{"compound": "a-InGaZnO4 cooled at a rate of 3 × 10¹² K/s", "system": "H atom (neighbours Zn at 1.54 Å (which has 3 O); nearest O at 2.39 and 2.63 Å) at interstitial H (charge -1; as H on metal; nearest metals Zn at 1.5 Å, Ga at 2.5 Å, Ga at 2.7 Å, In at 2.9 Å and Ga at 3.0 Å)", "method": "r²SCAN", "remark": "such values missed their lab check, which had only other elements; a learned potential made the glass; usually not the lowest form at this charge; includes a lasting rearrangement of the glass", "²H quadrupole coupling constant C_Q [MHz]": 0.076, "EFG tensor asymmetry": 0.07}